When monoclinic Sr$_{3}$SnSe$_{2}$S$_{2}$ [Cm, #8] is calculated with G0W0 with spin-orbit coupling, the calculated E$_{g}$ is 1.44 eV.

When monoclinic CdAlSiAs$_{3}$ [P2$_{1}$, #4] is calculated with HSEsol, the calculated E$_{g}$ is 1.90 eV.

When RbLi2I2Br [P-4m2] is calculated with r2SCAN+rVV10, the calculated E$_{g}$ is 4.39 eV.

We ran r2SCAN+rVV10 on orthorhombic V$_{2}$MoO$_{8}$ [Cmm2, #35] (spin-paired calculation) and found that its calculated E$_{g}$ is 1.53 eV.